DFT results

| compound | case | method | remark | result |
|---|---|---|---|---|
| O interstitial defect in the vicinity of the orthorhombic Hf0.5Zr0.5O2(100)/a-SiO2 interface | 3.0 Å into the orthorhombic Hf0.5Zr0.5O2 from interface 2, bonded to 1 Hf + 2 Zr at charge +1, bonded to 1 Hf + 2 Zr at charge -2 | TASK | one site in one model; a metastable level in HSE06; the defect moves or rebonds away from this site; its depth differs with its charge; the same calculation in HSE06 missed its lab check | transition level above valence band of orthorhombic Hf0.5Zr0.5O2 (0/-1) 2.09 eV; transition level above valence band of orthorhombic Hf0.5Zr0.5O2 (-1/-2) 1.15 eV |
| V_O near the interface of orthorhombic Hf0.5Zr0.5O2 with its (100) face on amorphous Al2O3 | 5.9 Å into orthorhombic Hf0.5Zr0.5O2 from interface 1, site bonded to 1 Hf + 2 Zr | TASK | one site in one model; a metastable level in HSE06; the defect moves or rebonds away from this site; the same calculation in HSE06 missed its lab check | transition level above valence band of orthorhombic Hf0.5Zr0.5O2 (+2/+1) 4.67 eV |